{"compound": "Ga6NP2As3", "space_group": "P3m1", "method": "HSEsol", "theoretical electronic band gap [eV]": 0.0}
{"compound": "beta-cobalt pyrophosphate", "method": "HSE06", "theoretical electronic band gap [eV]": 4.5}